DFT (r2SCAN) predicts that the point defect B_Be in BeTe4Zn3 (space group P3m1, trigonal) (1 in 4) (remark: doubtful: the moment doesn't fit the electron count, so bands are partly filled on this k-mesh) has a net magnetic moment of the simulation cell (spin only) of 0.556 μB and a maximum local spin moment of 0.163 μB.
DFT (PBEsol) predicts that a neutral Rb vacancy in RbHg2F5 (space group Immm) (32-atom cell) has a net magnetic moment of the simulation cell (spin only) of 1 μB and a maximum local spin moment of 0.104 μB.
SOGGA gives the point defect Mg_Ga in a sheet of GaInSSe (1 in 9) a net magnetic moment of the simulation cell (spin only) of 1 μB and a maximum local spin moment of 0.188 μB.
HISS predicts that Ta substituting for Nb (site 2 of 5) in Nb5CrCN5 (space group Pm) (1 in 10) (remark: not the ground state) has a net magnetic moment of the simulation cell (spin only) of 6.736 μB and a maximum local spin moment of 3.052 μB.